First-principles data

| formula | system | theory | mean length of the bonds involved in the stretch [Å] | longitudinal interatomic force constant (Cartesian IFC) of the bond [eV/Å²] |
|---|---|---|---|---|
| α-cristobalite SiO2(101) with 4.9 single silanols per nm² | band of the antisymmetric Hf-O stretch of OH bonded to Hf (one mode per cell) at the reacting site before the step Hf-O-H* + Zr(NMe2)4 → Hf-O-Zr(NMe2)3* + HNMe2 (earlier: HfCl4 binds at O-H and loses Cl as HCl, then H2O replaces the grafted group's Cl with OH, releasing HCl (three times)), 1.6 nm² cell | r2SCAN+rVV10 | 2.026 | 14.5 |